DFT results

We ran r2SCAN on a Ga atom (bonded to 4 O; 2.24 Å from the defect) at an O vacancy holding one H (charge +1; as H on metal; the missing O was bonded to 3 In and 1 Ga; nearest metals In at 2.1 Å, In at 2.2 Å, Ga at 2.3 Å, In at 2.3 Å and Ga at 3.3 Å) in am-InGaZnO4 (remark: such values missed their lab check; a learned potential made the glass) and found that its C_Q (e²qQ/h) of ⁷¹Ga is -23.4 MHz and its quadrupolar asymmetry parameter η_Q is 0.86.